Simulation summary

| crystal | space group | case | method | remark | result |
|---|---|---|---|---|---|
| unsupported (110) nanosheet comprising 4 cationic layers of m-HfO2 (P21/c) | - | unpassivated | r2SCAN+rVV10 | not checked against measurements; the k-mesh can miss a band edge | EA (bulk band edge, mean of both faces) 1.69 eV |
| Ti | P63/mmc, #194 | generalized stacking fault at half the 1/3[1-100] slip vector on (0001), in a short simulation cell | r²SCAN | not checked against measurements; a lower, probably false magnetic state was set aside | generalised stacking fault energy (GSFE) 427 mJ/m² |
| surface step CH3C(O)NCH* + O* → CH3C(O)NC* + OH* on the (111) face of rhodium | - | - | r2SCAN+rVV10//rev-vdW-DF2 | the same calculation in rev-vdW-DF2 missed its lab check; the slab's lower magnetic state isn't used | E_TS − E_IS, with the reactants adsorbed separately as the initial state 1.61 eV |
| production of CHF2⁻ plus CF3CHF by dissociative attachment of a free electron to vapor-phase CF3CHFCHF2 | - | parent molecule: 1,1,1,2,3,3-hexafluoropropane | CCSD(T)//ωB97X-D3(BJ) | not checked against measurements | thermochemical onset at 0 K 3.24 eV |
| dried a-SiO2 slab with a free OH coverage of 1.4 nm⁻² and strained Si exposed at the surface | - | C atom (in C7H5CoO2; bonded to O and Co, and to O of the surface) of reacted CoCp(CO)2 (inserted into a surface Si-O bond), surface coverage 0.69 nm⁻² | r2SCAN ΔSCF on r2SCAN+rVV10 geometries | its lab check passed, but had no case like this; one small patch, and a learned potential made the glass; the surface is metastable, as it has a lower form; other products may be lower | C 1s core-level binding energy (CLBE, from the surface's pre-adsorption vacuum level, aligned to one measured peak) 293.59 eV |
| Ag_2 cluster on TiN(111) with NH at 100% of the next-layer N sites | - | lowest-energy flat-lying configuration | r2SCAN+rVV10 | the flat form may be barely stable, or a saddle; an idealized termination | shortest Ag-Ag bond length in the cluster 2.57 Å; distance to the nearest surface H atom 2.41 Å; net Bader charge of the cluster -0.07 e; total Hirshfeld spin moment of the cluster 0.0 μ_B; adhesion energy of the cluster to the support, without cluster relaxation energy (positive = attractive) 0.69 eV |
| single Co adatom on monolayer WSe2 | - | - | r2SCAN+rVV10 | this method missed its lab check on barriers; assumes that the spin changes freely along the path | E_a for hopping along the fast-diffusion direction 0.594 eV |
| amorphous Al2O3 with 7.2 F/nm² | - | reaction Al* + 3 F* + Hacac(g) → Al vacancy + AlF2(acac)(g) + HF(g) at a top Al atom (originally bonded to 2 O and 2 F), surface area of 1.11 nm² per cell | rev-vdW-DF2//r2SCAN+rVV10 | r2SCAN+rVV10 missed its lab check on which materials etch; one patch of a glass that a learned potential made; the surface is metastable, as it has a lower form | overall reaction energy, normalized per atom removed 1.72 eV |
| an O vacancy with added N near the interface of amorphous SiO2 on amorphous InGaZnO4 (model 2) | - | 1.8 Å into the amorphous SiO2 from interface 2 | r²SCAN | one site in one model; not checked against measurements | passivation reaction energy referenced to N2 molecules, with the Fermi level at mid-gap of amorphous InGaZnO4 (negative = exothermic) 2.82 eV; DFT reaction energy of NH3 passivation with 3/2 H2 by-product, E_F at mid-gap in amorphous InGaZnO4 (negative values exothermic) 3.81 eV |
| Si(100)(2×1) with two Cl atoms per dimer (one on each Si) | - | etch step (*Si)2(*SiCl)SiCl + HF(g) → (*Si)2SiClF + *SiHCl (HF breaking the Si-Si dimer bond), simulation cell of 1.18 nm² | r2SCAN+rVV10 | not checked against measurements | adsorption energy E_ads before reaction (negative = exothermic) -0.17 eV; reaction energy from separated reactants to product -0.61 eV |
| cleavage of bromine from surface-bound SiHBr2, with SiHBr and Br both staying adsorbed, on C54-TiSi2(111) terminated by silicon | - | - | harmonic transition-state theory on rev-vdW-DF2 | this method missed its lab check on barriers; the saddle has no imaginary mode on a rigid slab | log₁₀ of the forward rate constant k_f (s⁻¹) at 200 °C 11.4; log₁₀ of the forward rate constant k_f (s⁻¹) at 300 °C 11.6; log₁₀ of the forward rate constant k_f (s⁻¹) at 400 °C 11.8; log10 k_b (s⁻¹ per site, unit coverages) at 300 °C 10.1 |
| Cd_B defect in a freestanding h-BN monolayer | - | - | r2SCAN+rVV10 with spin–orbit coupling | the electrons may not be bound; the conduction band edge is a weakly bound state; such values missed their lab check | E_CBM - E(-1/-2) -0.68 eV |
| β-phase Ga2O3 (C2/m) at a doping level of 3.2×10²¹ cm⁻³ (Sn substituting for 8.33% of the Ga atoms) | - | uncharged dopants in a regular array, each next to 6 oxygen atoms, r2SCAN lattice as before doping, mirror-only site symmetry, SOC ignored | HSE06 on r2SCAN geometries | not checked against measurements | E_F − E_C (undoped host with the same number of electrons in jellium) 2.039 eV |
| unimolecular decomposition MoOClI⁻ → I⁻ + MoOCl in vacuum | - | - | ωB97M-V//ωB97X-D3(BJ) | not checked against measurements | 0 K dissociation energy 2.41 eV |
| clean NiAl(110) | - | Al atom (bonded to 2 C, and to 2 Ni of the surface) of intact adsorbed AlHMe2, surface coverage 1.08 nm⁻² | PBEsol ΔSCF on r2SCAN+rVV10 geometries | not checked against measurements; partly dissociated, with a bond stretched by over 18% | core-level Al 2p3/2 binding-energy shift (relative to Al bonded to H and 2 C in gaseous AlHMe2, after adding the adsorbate-free surface's work function) -2.68 eV |
| amorphous InGaZnO4 with a low mass density of 5.24 g cm⁻³ | - | Zn atom (neighbours O at 1.93, 1.96 and 2.00 Å; H at 1.62 Å; nearest metal Ga at 2.95 Å; 1.62 Å from the defect) at an O vacancy holding one H (charge +1; as H on metal; the missing O was bonded to 1 Ga and 2 Zn; nearest metals Ga at 1.6 Å, Zn at 2.0 Å, Zn at 2.1 Å, Zn at 3.4 Å and Ga at 3.6 Å) | r²SCAN | not checked against measurements; a learned potential made the glass; without the cell's charged background, about 0.2 eV higher per unit of positive charge; with the core hole its sign may differ | initial-state chemical shift of the Zn 1s binding energy from its mean in the defect-free film 0.43 eV; Zn 1s binding energy shift in the initial-state approximation, relative to the same atom without the defect 0.87 eV |